Calculations on the gas-phase reaction of Mo(CO)5 with SiH2Cl2 giving the oxidative-addition product Mo(SiH2Cl)Cl(CO)5 with r2SCAN-D4//ωB97X-D3(BJ) (remark: the same calculation in ωB97M-V missed its lab check on activation energies) yield an activation enthalpy at 298 K (from separated reactants, singlet path) of 13.3 kJ/mol.

With PBE0-D3(BJ)//ωB97X-D3(BJ), we obtain for the gas-phase oxidative addition Ru(cod)(CO)2 + NH3 → RuH(NH2)(cod)(CO)2 (cod: 1,5-cyclooctadiene) (remark: the same calculation in ωB97M-V missed its lab check on activation energies) an activation enthalpy at 298 K (from separated reactants, singlet path) of 80.9 kJ/mol.

With ωB97M-V//PBE0-D3(BJ), we obtain for the gas-phase reaction Si(nBu)(NMe2)3 → SiH(NMe2)3 + C4H8 (C4H8: 1-butene) (remark: not checked against measurements) an activation enthalpy at 298 K (one step) of 336.0 kJ/mol, a Gibbs energy of activation at 298 K and 1 bar (one step) of 343 kJ/mol, a Gibbs energy of activation at 500 K and 1 bar (one step) of 346 kJ/mol and a Gibbs energy of activation at 700 K and 1 bar (one step) of 348 kJ/mol.

With PW6B95-D3(BJ)//ωB97X-D3(BJ), we obtain for the gas-phase conversion of RuOF4 to RuO(NH2NH)F3 via protonolysis by N2H4 with release of HF (remark: the same calculation in ωB97M-V missed its lab check on activation energies) an activation enthalpy at 298 K (from separated reactants, singlet path) of -70.8 kJ/mol.